Calculated properties

PBEsol on HSE06 geometries predicts that a complex of Li on the Ga site and interstitial H in β-Ga2O3 (C2/m) (charge 0, spin 1/2, on the Ga site with 4 O at a mean 1.84 Å, about C1 symmetry, nucleus: O with 2 Ga at 1.89 to 2.00 Å and 1 Li at 1.90 Å, with the most spin) has a ¹⁷O isotropic hyperfine coupling constant of -29.8 MHz, an A_dip(¹⁷O) (A∥ = A_iso + 2A_dip) of -88.2 MHz, a C_Q(¹⁷O) of -6.94 MHz and a net spin within the atom's Voronoi cell of 0.583 electrons.
DD-PBE0 on HSE06 geometries gives Ge on Y's site next to interstitial H in cubic Y2O3 (Ia-3) (charge -1, spin 1/2, on the Y site with 6 O at a mean 2.28 Å, about C1 symmetry, nucleus: O with 3 Y at 2.17 to 2.24 Å, 3.18 Å from the atom with the most spin) (remark: this charge is never the stable one) a ¹⁷O isotropic hyperfine coupling constant of -9.88 MHz, an A_dip(¹⁷O) (A∥ = A_iso + 2A_dip) of -2.72 MHz, a C_Q(¹⁷O) of 0.78 MHz and a net spin within the atom's Voronoi cell of 0.020 electrons.
hybrid DFT (HSE06) gives a complex of C on the O site and Mg on the Al site in sapphire (Al2O3) (charge -1, spin 1, about C1 symmetry, nucleus: O with 4 Al at 1.85 to 1.97 Å, 2.69 Å from the atom with the most spin) a ¹⁷O isotropic hyperfine coupling constant of -14.7 MHz, an A_dip(¹⁷O) (A∥ = A_iso + 2A_dip) of -3.37 MHz, a C_Q(¹⁷O) of 2.20 MHz, an asymmetry parameter η of 0.40, a net spin within the atom's Voronoi cell of 0.043 electrons and an atomic s spin population ρ_s (PAW sphere) of 0.003 electrons.
hybrid DFT (HSE06) predicts that Ta on the Zr site in monoclinic O2Zr (P2_1/c) (charge 0, spin 1/2, about C1 symmetry, nucleus: O with 3 Zr at 2.17 to 2.25 Å and 1 Ta at 2.23 Å, 2.23 Å from the atom with the most spin) has a ¹⁷O isotropic hyperfine coupling constant of 2.53 MHz, an A_dip(¹⁷O) (A∥ = A_iso + 2A_dip) of -1.72 MHz, a C_Q(¹⁷O) of -1.43 MHz, an asymmetry parameter η of 0.25, a net spin within the atom's Voronoi cell of 0.026 electrons and a local p-channel spin population (PAW-sphere projection) of -0.001 electrons.